Within rev-vdW-DF2 on r2SCAN+rVV10 geometries, a single Y adatom on free-standing monolayer h-BN with a six-atom ring vacancy (remark: the same calculation in r2SCAN+rVV10 missed its lab check) is found to have a binding energy (at its deepest site, against the free atom, positive if bound) of 8.01 eV and an energy relative to an adatom on the pristine sheet (at its deepest site) of -7.44 eV. Within ωB97M-V//ωB97X-D3(BJ), gaseous TaCl (name: tantalum monochloride) (remark: not checked against measurements; not a one-electron transition, so may not be a spectrum's first strong band) is found to have an anion vertical detachment energy of 1.33 eV. Within r2SCAN, an In atom (with a share of the trapped electrons; neighbours O at 2.04, 2.12 and 2.17 Å; nearest metal In at 2.77 Å; 2.07 Å from the defect) at an O vacancy (charge 0; the missing O was bonded to 2 In and 1 Zn; nearest metals In at 2.1 Å, In at 2.2 Å, Zn at 2.5 Å, Zn at 2.8 Å and Zn at 3.6 Å) in low-density a-InGaZnO4 model with ρ = 4.75 g·cm⁻³ (remark: a learned potential made the glass) is found to have a gain of s electrons in the atom's sphere (relative to the same atom without the defect) of 0.09. The reaction Mo(cht)(CO)3 → Mo(cht)(CO)2* + CO (Mo(cht)(CO)3 = tricarbonyl(cycloheptatriene)molybdenum) at a full inhibitor layer of acetic acid (bound by AcOH + OH* → C2H3O2* + H2O; 3.4 per nm²) on a-SiO2 with a surface OH coverage of 4.1 per nm² (10 Pa gas pressure, 1.45 nm² cell) was studied in transition-state theory on ωB97M-V//r2SCAN+rVV10 (remark: not checked against measurements; a spectator ligand has slipped on or left its metal; a structure isn't fully relaxed; from a constrained structure, not a true saddle; one patch of a glass that a learned potential made; the separated products may be too high; the slab has a lower form; with estimated vibrations), where its log10 of the net rate per site in s⁻¹, ignoring competing reactions (150 °C) equals -20.0, its log10 of the net rate per site in s⁻¹, ignoring competing reactions (250 °C) equals -16.4 and its log10 of the net rate per site in s⁻¹, ignoring competing reactions (350 °C) equals -14.0. Within ωB97M-V//r2SCAN+rVV10, the reaction Y* + 3 HCl(g) + pyridine(g) → Y vacancy holding 3 H + YCl3(py)(g) (py = pyridine) at a top Y atom (originally bonded to 5 O) on clean Y2O3(111) surface of the bixbyite phase (lateral cell area of 1.94 nm²) (remark: not checked against measurements) is found to have an overall reaction energy per atom removed of -1.73 eV. Within r2SCAN + SOC, YPt2Si2 [P4/nmm] (r²SCAN geometry) is found to have a mean Fermi velocity of 5.75 ×10⁵ m/s. Within transition-state theory on r2SCAN+rVV10, the reaction SiH3CH3(g) → SiH3* + CH3* (dissociative adsorption) at two neighbouring rebonded atoms at a step's foot (bare Si and bare Si) on otherwise H-covered Si(001)-2×1 with rebonded SB steps (4.73 nm² cell) (remark: this method missed its lab check on barriers) is found to have a log10 of the rate of crossing the barrier in s⁻¹ (from the gas at 1 Torr, per free site, 400 °C) of -4.0, a log10 of the rate of crossing the barrier in s⁻¹ (from the gas at 1 Torr, per free site, 600 °C) of -2.7, a log10 of the rate of crossing the barrier in s⁻¹ (from the gas at 1 Torr, per free site, 800 °C) of -1.8, a log10 of the rate of crossing the barrier in s⁻¹ (from the gas at 1 Torr, per free site, 1000 °C) of -1.2, a log10 of the rate constant of crossing the barrier in s⁻¹ (from the adsorbed state, 400 °C) of 3.6 and a log10 of the rate constant of crossing the barrier in s⁻¹ (from the adsorbed state, 600 °C) of 5.2. The point defect Rh_Si in alpha-Si3N4 (6c site, 4-fold coordinated by nitrogen, average site–N distance 1.74 Å) was studied in r2SCAN (remark: this charge state isn't settled), where its distance from the Rh atom to its nearest neighbour, N (charge -2) equals 2.02 Å, its displacement of the Rh atom from the lattice site (charge -2) equals 0.45 Å, its distance from the Rh atom to its nearest neighbour, N (charge -4) equals 2.04 Å, its displacement of the Rh atom from the lattice site (charge -4) equals 0.69 Å, its distance from the Rh atom to its nearest neighbour, N (charge -5) equals 2.08 Å and its displacement of the Rh atom from the lattice site (charge -5) equals 0.81 Å. Within r2SCAN, V_O containing one H in amorphous In_2Ga_3Zn_1O_x (remark: a learned potential made the glass; not checked against measurements; the RPA puts such levels lower in energy; some of its traps are shallow in r2SCAN, and may ionise in a larger cell) is found to have a standard deviation over sites of the transition level (+1/-1) of 0.29 eV and a standard deviation over sites of the transition level (+1/-1, after any downhill hop at each charge) of 0.26 eV. Within ωB97M-V//r2SCAN+rVV10, the etch reaction YF3(s) + H2(g) → YHF2(g) + HF(g) of YF3 (bulk) [Pnma] (remark: only r2SCAN+rVV10 has a lab check's verdict) is found to have an overall reaction energy per atom removed of 7.11 eV. the vapor-phase abstraction reaction of MoI4 with hydrogen atoms producing MoI3 and HI was studied in transition-state theory with Eckart tunneling on CCSD(T)//ωB97X-D3(BJ) (remark: not checked against measurements; in ωB97M-V at 300 °C it's limited by collisions, so only an upper bound; a lower saddle may exist; overstated, as the saddle lies below the reactants; its basis overbinds saddles with such heavy atoms, so the barrier is probably too low), where its log10 of the rate constant in cm³ molecule⁻¹ s⁻¹ (100 °C, high-pressure limit) equals -8.7, its log10 of the rate constant in cm³ molecule⁻¹ s⁻¹ (200 °C, high-pressure limit) equals -8.6, its log10 of the rate constant in cm³ molecule⁻¹ s⁻¹ (300 °C, high-pressure limit) equals -8.6 and its log10 of the rate constant in cm³ molecule⁻¹ s⁻¹ (400 °C, high-pressure limit) equals -8.5. A surface Ru atom (bonded to 2 H and 9 Ru; level with the adsorbate-free surface's top heavy atom) beside reacted Sn(NMe2)4 (split into C6H18N3Sn (on Ru) and C2H7N (with H from the slab, with no bond to the surface)) on Ru(0001) slab with H adatoms in threefold fcc sites at full monolayer coverage (surface concentration Γ = 0.99 nm⁻²) was studied in r2SCAN on r2SCAN+rVV10 geometries (remark: other products may be lower), where its Bader charge of Ru (ground state) equals 0.12 e and its Bader charge of Ru (with the core hole, counting its charge) equals -0.19 e. Within r2SCAN-D4//ωB97X-D3(BJ), the process IrOBr3(g) + e⁻ → IrOBr2(g) + Br⁺(g) + 2e⁻ (remark: not checked against measurements) is found to have a thermochemical threshold energy at 0 K of 13.76 eV. an isolated pair of neutral In and Lu atoms (lowest electronic state found, relative to the separate atoms) was studied in scalar-relativistic LDA (remark: not checked against measurements), where its interaction energy (2.6 Å apart) equals -1.863 eV. [MoO2(HPO4)(OH)(H2O)2]⁻(aq) (distorted octahedral, singlet, ligand bound by 1 phosphoryl O, protonated at phosphoryl O; ligand, in any protonation state: phosphate) was studied in B3LYP-D4/C-PCM with no outer waters, where its highest harmonic wavenumber equals 3802 cm-1. Within optB88-vdW//rev-vdW-DF2, the elementary step NH3* + O* → NH2* + OH* on Mo(321) (remark: the same calculation in rev-vdW-DF2 missed its lab check; a lower minimum lies just before the saddle) is found to have an activation barrier from the separately adsorbed reactants of 0.67 eV.